Calculated properties

HSE06@PBE predicts that the (110) surface of rock-salt PbTe (13.9 Å film) has an E<sub>vac</sub> − E<sub>CBM</sub> of 3.78 eV. When PbTe (Fm-3m) is measured, the electron affinity is 4.6 eV.
r2SCAN+rVV10 gives a sheet of Ga2SeS in P63mc (4 layers) (remark: doubtful) an E<sub>vac</sub> − E<sub>CBM</sub> of 3.65 eV.
PBE0@PBE gives the (11-20) surface of Cd<sub>2</sub>STe in R3m (6.7 Å film) an E<sub>vac</sub> − E<sub>CBM</sub> of 3.53 eV.
DFT-PBEsol predicts that the (10-10) surface of 2H-InAs (7.4 Å film) has an E<sub>vac</sub> − E<sub>CBM</sub> of 4.11 eV. Experimentally, InAs (cubic, F-43m) has an electron affinity of 4.9 eV.
DFT-HSE06 predicts that the (11-20) surface of Al<sub>4</sub>P<sub>3</sub>As in R3m (5.9 Å film) has an E<sub>vac</sub> − E<sub>CBM</sub> of 5.01 eV.
DFT-PBEsol gives the (110) surface of zinc-blende MgSe in F-43m (8.4 Å film) an E<sub>vac</sub> − E<sub>CBM</sub> of 3.54 eV.
DFT-PBE predicts that the (110) surface of NbP in I41md (14.2 Å film) has an E<sub>vac</sub> − E<sub>CBM</sub> of 3.88 eV.
PBE+D3 predicts that the (110) surface of SnSiO4 in C2221 (5.1 Å film) has an E<sub>vac</sub> − E<sub>CBM</sub> of 5.84 eV.